Calculated properties

Crystal  Symmetry  Functional  Result
Ag4TiS4  I-42m  r²SCAN+rVV10  enthalpy of formation -0.56 eV per atom
(0001)-oriented Na2SrO2 surface  #164  r2SCAN  E_vac − E_VBM 2.75 eV